Co3PdNi4 in Pm, Rh substituting for Co (next to 6 Co, 5 Ni and 1 Pd), 1 in 12 | HISS (remark: doubtful: the cells may be in different spin or electronic states, so their differences needn't come from the stated change) | electronic density of states near the Fermi level (within about 0.4 eV) 0.263 states/eV per atom | spin polarization near the Fermi level -19.99 % | total spin moment ms of the cell 37.77 μB | largest on-site spin moment 2.288 μB
InGa3Al2P6 in C2, neutral P interstitial, 36-atom cell, from the pure elements | MACE-MPA-0 (machine-learned potential) | energy of formation 2.42 eV
Cs2LiBi in #63 | HSE06 | calculated largest Eg near the Fermi energy 1.059 eV | calculated electronic gap between occupied and empty levels 1.059 eV
Sc4AsBi3 in Cmmm, neutral Bi vacancy (site 2 of 2), 32-atom cell | v2-sregTM | electronic density of states near the Fermi level (within about 0.4 eV) 0.326 states/eV per atom